Calculated properties

- amorphous InGaZnO4, O atom (bonded to 2 In and 2 Zn; to 2 In and 1 Zn without the defect; 2.40 Å from the defect) at interstitial H (charge -1; as H on metal; nearest metals Zn at 1.7 Å, Zn at 1.8 Å, In at 2.2 Å, Zn at 2.5 Å and In at 3.2 Å): HSE06 on r²SCAN geometries (remark: such values missed their lab check; a learned potential made the glass; usually not the lowest form at this charge) quadrupole coupling C_Q of ¹⁷O -4.26 MHz
- amorphous indium gallium zinc oxide with an atomic ratio of In:Ga:Zn = 1:1:2, O atom (bonded to 1 In and 2 Zn; 3.98 Å from the defect) at interstitial H (charge -1; as a hydroxyl; nearest metals Ga at 2.5 Å, In at 2.7 Å, Ga at 2.8 Å, In at 3.0 Å and Zn at 3.1 Å): LAK on r²SCAN geometries (remark: such values missed their lab check; a learned potential made the glass; the structure isn't a minimum in HSE06; metals trap two of the electrons, and in HSE06 such forms are almost never as stable as charge +1; includes a lasting rearrangement of the glass; the sign means little, as η is near 1) quadrupole coupling C_Q of ¹⁷O 4.72 MHz
- amorphous In-Ga-Zn oxide (In:Ga:Zn = 2:1:1), O atom (neighbours Ga at 1.83 Å (which has 4 O), Zn at 2.04 Å (4 O), In at 2.13 Å (5 O), Zn at 2.32 Å (4 O); 2.01 Å from the defect) at an O vacancy (charge +2; the missing O was bonded to 1 In, 1 Ga and 2 Zn; nearest metals Zn at 1.9 Å, In at 2.4 Å, Zn at 2.8 Å, Ga at 2.8 Å and Ga at 3.6 Å): r2SCAN (remark: such values missed their lab check; a learned potential made the glass; includes a lasting rearrangement of the glass; the sign means little, as η is near 1) quadrupole coupling C_Q of ¹⁷O -2.54 MHz, field-gradient asymmetry η 0.96